First-principles data

1. TaIrCo (P63/mmc), Nb substituting for Ta, 8.33% Nb: GAM N(E) within ~0.4 eV of E_F 0.715 states/eV per atom
2. Mg6AuBi2 (P-62m, #189): HSE N(E) within ~0.4 eV of E_F 0.199 states/eV per atom